Simulation summary

According to r²SCAN, AgAsO2 (Pbca) has an energy of formation of -0.9 eV per atom.
According to r2SCANh, Ti3SnO8 (P2/m) has a volume of 11 Å³ per atom.